{"compound": "siloxane-bridged (0001) face of α-quartz SiO2, starting bare, with an added HF loading of 4.9 per nm²", "system": "recoil ejection of Si(OH)2 from the surface, COM kick to Si(OH)2 along the outward normal, 2 Si-O bonds to slab, group's Si at depth 1.32 Å from topmost atom, A_cell = 1.44 nm², T = 0 K", "method": "r2SCAN molecular dynamics", "remark": "not checked against measurements", "outward E_kin of SiO(OH)2 after escape (estimate for 19.47 eV recoil) [eV]": 0.67, "outward E_kin of SiO(OH)2 after escape (estimate for 20.54 eV recoil) [eV]": 1.05}